Calculations on monoclinic Ag1 Au1 Hg1 S2 [P21] (spin polarisation off) with r2SCAN meta-GGA yield a ΔHf of -0.15 eV per atom. With HSE06 hybrid DFT, we obtain for monoclinic Mn2 O5 P1 [C2/c] an atomic volume of 11.5 A^3/atom. Calculations on LaOBr [P4/nmm] with r2SCAN meta-GGA yield a ΔHf of -3.31 eV per atom. Calculations on full-Heusler Fe2NbGa with r2SCAN meta-GGA yield a density ρ of 8.42 g cm⁻³, a formation energy ΔEcp relative to the most competing phases of 91 meV per atom, a cohesive energy Ec of 4.79 eV per atom and a Fermi-level density of states of 0.39 per eV per atom.